Compound  Symmetry  Case  Functional  Result
trigonal As1 Mn1 Ni1 P1  P3m1  -  r²SCAN  volumetric mass density 6.47 g cm⁻³; energy above the convex hull of competing phases 78 meV/atom; cohesive energy 3.94 eV/atom; density of states at the Fermi energy 0.43 per eV per atom
rhombohedral Hg5 O1  R-3m  non-spin-polarized  r2SCAN+rVV10  volumetric mass density 13.27 g cm⁻³; cohesive energy 1.16 eV/atom; density of states at the Fermi energy 0.29 per eV per atom
SrCdGe2O6  C2/m  -  r²SCAN  volumetric mass density 5.29 g cm⁻³; energy above the convex hull of competing phases 132 meV/atom; cohesive energy 4.72 eV/atom
BaB2Se4  I4/m  -  r2SCAN+rVV10  volumetric mass density 4.84 g cm⁻³; energy above the convex hull of competing phases 51 meV/atom; cohesive energy 4.48 eV/atom
trigonal Au1 N2 Th2  P-3m1  -  r²SCAN  volumetric mass density 10.97 g cm⁻³; cohesive energy 6.50 eV/atom; density of states at the Fermi energy 0.604 per eV per atom
tetragonal Ge1 K2 Se4 Si1  I-42m  -  r2SCAN+rVV10  volumetric mass density 3.84 g cm⁻³; energy above the convex hull of competing phases 66 meV/atom; cohesive energy 3.54 eV/atom
hexagonal Bi2 Ir1 Zr6  P-62m  -  r²SCAN  volumetric mass density 9.44 g cm⁻³; energy above the convex hull of competing phases -43 meV/atom; cohesive energy 5.67 eV/atom; density of states at the Fermi energy 0.60 per eV per atom
tetragonal H1 Na2 Sb1 Sr1  I4/mcm  -  r2SCAN+rVV10  volumetric mass density 3.57 g cm⁻³; cohesive energy 2.59 eV/atom
cubic Au1 Li2 Na1  Fm-3m  -  r²SCAN  volumetric mass density 5.46 g cm⁻³; energy above the convex hull of competing phases 47 meV/atom; cohesive energy 2.21 eV/atom; density of states at the Fermi energy 0.30 per eV per atom
tetragonal Hf1 Ta1 Te1  P4/nmm  -  r2SCAN+rVV10  volumetric mass density 11.78 g cm⁻³; energy above the convex hull of competing phases 26 meV/atom; cohesive energy 6.36 eV/atom; density of states at the Fermi energy 0.57 per eV per atom
trigonal Bi1 Po1  P-3m1  -  r²SCAN  volumetric mass density 9.23 g cm⁻³; energy above the convex hull of competing phases 4 meV/atom; cohesive energy 2.37 eV/atom; density of states at the Fermi energy 0.03 per eV per atom
cubic B6 O13 Zn4  I-43m  -  r2SCAN+rVV10  volumetric mass density 4.30 g cm⁻³; energy above the convex hull of competing phases -50 meV/atom; cohesive energy 5.90 eV/atom
half-Heusler NbIrSn  -  -  r²SCAN  volumetric mass density 11.24 g cm⁻³; energy above the convex hull of competing phases -241 meV/atom; cohesive energy 6.26 eV/atom
orthorhombic B1 Cl6 Sc4  Pbam  -  r2SCAN+rVV10  volumetric mass density 2.61 g cm⁻³; energy above the convex hull of competing phases 0 meV/atom; cohesive energy 4.91 eV/atom; density of states at the Fermi energy 0.36 per eV per atom
cubic Na2 O4 W1  Fd-3m  -  r²SCAN  volumetric mass density 5.20 g cm⁻³; energy above the convex hull of competing phases -78 meV/atom; cohesive energy 5.41 eV/atom
monoclinic Cl1 In1 Te1  P2₁/c  -  r2SCAN+rVV10  volumetric mass density 4.98 g cm⁻³; energy above the convex hull of competing phases -3 meV/atom; cohesive energy 3.04 eV/atom